DFT results

| compound | space group | method | remark | average volume per atom [Å³/atom] |
|---|---|---|---|---|
| Al₂TiHf₃C₂ | P-6m2, No. 187 | PET-MAD-S 1.6 (machine-learned potential) | - | 16 |
| MgFeO₂ | C2/m, No. 12 | MACE-MPA-0 (machine-learned potential) | not the ground state | 10 |